Simulation summary

monoclinic hafnium oxide, native Hf interstitial (Hf_i)
functional: r²SCAN with HSE06 band edges
remark: further charges may be stable
(+4/+3) thermodynamic transition level above the valence band edge: 3.16 eV
(+4/+3) thermodynamic transition level below the conduction band edge: 2.53 eV
(+3/+2) thermodynamic transition level above the valence band edge: 3.85 eV
(+3/+2) thermodynamic transition level below the conduction band edge: 1.84 eV
(+2/+1) thermodynamic transition level above the valence band edge: 4.17 eV
(+2/+1) thermodynamic transition level below the conduction band edge: 1.51 eV